Cs2PbCl2Br2 (I4/mmm) / DFT-r2SCAN / hole effective mass mh* harmonically averaged over directions 0.413 m₀
ZnCd3STe3 (P3m1) / DFT-r2SCAN / hole effective mass mh* harmonically averaged over directions 0.237 m₀
Ca5MgSe6 (Cm) / DFT-r2SCAN (remark: doubtful) / hole effective mass mh* harmonically averaged over directions 6.216 m₀
Sr2MgTe3 (P-3m1) / DFT-PBEsol / hole effective mass mh* harmonically averaged over directions 0.308 m₀ / Voigt–Reuss–Hill shear modulus 21.55 GPa / E_Hill 54.74 GPa / C11 64.02 GPa / C12 25.63 GPa
CsRbGeBr4 (I4mm) / DFT (LDA) / hole effective mass mh* harmonically averaged over directions 0.164 m₀
AlNbO4 (I-4m2) / TASK / hole effective mass mh* harmonically averaged over directions 2.946 m₀
Mg4STe2Se (Pm) / DFT-PBEsol (remark: doubtful) / hole effective mass mh* harmonically averaged over directions 0.425 m₀
LiBeP (P4/nmm), +1.5% uniaxial strain along [001], other dimensions held / DFT-PBEsol / hole effective mass mh* harmonically averaged over directions 0.355 m₀ / strain energy 0.843 meV per atom / applied uniaxial stress (σ > 0 for tension) 1.668 GPa